r2SCAN run on Cu₃Ir₄O₁₂ (space group #204), point defect V_Cu (q = 0), 38-atom supercell finished: density of states within about 0.4 eV of the Fermi energy = 0.773 states/eV per atom
r2SCAN run on InNi₄Tm (space group #216), point defect V_Tm (q = 0), 24-atom supercell (remark: doubtful) finished: density of states within about 0.4 eV of the Fermi energy = 1.098 states/eV per atom, total spin magnetic moment of the cell = 7.917 μ_B
PBEsol run on ordered In₀.₇₅Al₀.₂₅N (space group #7), point defect V_N (q = 0) (site 3 of 4), 32-atom supercell, elemental reference states finished: formation enthalpy = 2.31 eV
BLYP run on tetragonal SiS₂ (space group #122), point defect Mn_Si, on 1 of 8 sublattice sites (remark: doubtful: it includes the strain energy of another functional's geometry) finished: energy of substitution = 1.12 eV